Calculated properties

## Janus SnSSe, +1% biaxial strain in the (0001) plane
PET-OMAD-S+D3(BJ) (machine-learned potential) results
energy difference ΔE with respect to the unstrained lattice: 1.461 meV atom⁻¹
average in-plane normal stress (+ tensile, − compressive): 1.059 GPa

## CoNiGeSi [No. 11], -1% biaxial strain in the (010) plane
MACE-MPA-0 (machine-learned potential) results
energy difference ΔE with respect to the unstrained lattice: 1.033 meV atom⁻¹
average in-plane normal stress (+ tensile, − compressive): -1.309 GPa

## WMoS4, two-dimensional structure, +1.6% uniaxial strain along a shortest lattice vector
Stillinger-Weber (force field) results
energy difference ΔE with respect to the unstrained lattice: 2.420 meV atom⁻¹
uniaxial stress as force per unit width (positive for tension): 1.701 N/m

## WSiC2 [No. 156], -3% biaxial strain in the (0001) plane, other dimensions held
SevenNet-0 (machine-learned potential) results
energy difference ΔE with respect to the unstrained lattice: 33.74 meV atom⁻¹
average in-plane normal stress (+ tensile, − compressive): -17.32 GPa

## Ca2RuO4 [Cmce], -1% biaxial strain in the (001) plane
PET-OMat-S (machine-learned potential) results
energy difference ΔE with respect to the unstrained lattice: 1.589 meV atom⁻¹
average in-plane normal stress (+ tensile, − compressive): -2.022 GPa

## Ga2NP [No. 156], -1.5% biaxial strain in the (0001) plane, other dimensions held
MACE-MPA-0 (machine-learned potential) results
energy difference ΔE with respect to the unstrained lattice: 3.486 meV atom⁻¹
average in-plane normal stress (+ tensile, − compressive): -2.345 GPa

## SnGeSi2O8 [No. 10], +1.5% biaxial strain in the (001) plane, other dimensions held
SevenNet-l3i5 (machine-learned potential) results
energy difference ΔE with respect to the unstrained lattice: 7.223 meV atom⁻¹
average in-plane normal stress (+ tensile, − compressive): 7.951 GPa

## orthorhombic Tl2Ba2CuO6 [No. 64], -2.4% biaxial strain in the (001) plane
PET-MAD-S 1.6 (machine-learned potential) results
energy difference ΔE with respect to the unstrained lattice: 9.614 meV atom⁻¹
average in-plane normal stress (+ tensile, − compressive): -4.218 GPa

## WVC2 [No. 25], +1% biaxial strain in the (001) plane
MACE-MPA-0 (machine-learned potential) results
energy difference ΔE with respect to the unstrained lattice: 4.566 meV atom⁻¹
average in-plane normal stress (+ tensile, − compressive): 7.355 GPa

## WS3 [No. 221], +3% biaxial strain in the (001) plane
DFT (PBEsol) results
remark: doubtful
energy difference ΔE with respect to the unstrained lattice: 30.83 meV atom⁻¹

## monoclinic CoGe, +2.4% biaxial strain in the (001) plane
PET-MAD-S 1.6 (machine-learned potential) results
energy difference ΔE with respect to the unstrained lattice: 13.08 meV atom⁻¹
average in-plane normal stress (+ tensile, − compressive): 6.366 GPa

## WMoTe4, two-dimensional structure, +0.8% biaxial strain in its plane
DFT (r2SCAN) results
energy difference ΔE with respect to the unstrained lattice: 1.587 meV atom⁻¹
avg. in-plane σ_2D (tension > 0): 0.855 N/m

## Ba2SrTi3O9 [No. 65], -1.2% uniaxial strain along [010]
rigid-ion Morse (force field) results
energy difference ΔE with respect to the unstrained lattice: 1.383 meV atom⁻¹
uniaxial tensile stress (negative in compression): -2.975 GPa

## Li2AlGa2As [No. 156], +3% biaxial strain in the (10-10) plane, other dimensions held
DFT (PBEsol) results
remark: doubtful
energy difference ΔE with respect to the unstrained lattice: 11.33 meV atom⁻¹

## Si3C2Ge [No. 119], -4.5% biaxial strain in the (001) plane
DFT (PBEsol) results
remark: doubtful
energy difference ΔE with respect to the unstrained lattice: 41.21 meV atom⁻¹

## GaAl3As4 [No. 6], +0.75% shear strain between [001] and [100]
MACE-MPA-0+D3(BJ) (machine-learned potential) results
energy difference ΔE with respect to the unstrained lattice: 0.109 meV atom⁻¹
τ_shear: 0.203 GPa

## TaNb3C4 [Pmm2], +3.6% biaxial strain in the (100) plane
PET-MAD-S 1.6 (machine-learned potential) results
energy difference ΔE with respect to the unstrained lattice: 49.59 meV atom⁻¹
average in-plane normal stress (+ tensile, − compressive): 18.49 GPa

## tetragonal PbTiO3, -1.2% biaxial strain in the (110) plane
hybrid DFT (HSE06) results
remark: doubtful: it includes the strain energy of another functional's geometry
energy difference ΔE with respect to the unstrained lattice: -1.364 meV atom⁻¹

## Sc3Ga2AlN6 [No. 8], +0.8% biaxial strain in the (100) plane
SevenNet-l3i5 (machine-learned potential) results
energy difference ΔE with respect to the unstrained lattice: 1.553 meV atom⁻¹
average in-plane normal stress (+ tensile, − compressive): 2.456 GPa

## In2GaAlO6 [P-6m2], +1.6% uniaxial strain along [0001]
DFT (PBE) results
energy difference ΔE with respect to the unstrained lattice: 1.605 meV atom⁻¹
uniaxial tensile stress (negative in compression): 3.213 GPa

## Co2SnSi [No. 44], -2% biaxial strain in the (100) plane
MACE-MPA-0 (machine-learned potential) results
energy difference ΔE with respect to the unstrained lattice: 10.70 meV atom⁻¹
average in-plane normal stress (+ tensile, − compressive): -5.833 GPa

## CaMgZn4As4 [P2/m], -3.6% biaxial strain in the (001) plane
PBEsol+D3(BJ) results
energy difference ΔE with respect to the unstrained lattice: 21.65 meV atom⁻¹
average in-plane normal stress (+ tensile, − compressive): -5.324 GPa

## Sn2GeSiO8 [No. 35], +1.5% biaxial strain in the (010) plane
DFT (PBE) results
energy difference ΔE with respect to the unstrained lattice: 7.724 meV atom⁻¹
average in-plane normal stress (+ tensile, − compressive): 7.489 GPa

## tetragonal BaTiO3, -2% uniaxial strain along [001]
DFT (PBE) results
energy difference ΔE with respect to the unstrained lattice: 1.155 meV atom⁻¹
uniaxial tensile stress (negative in compression): -1.245 GPa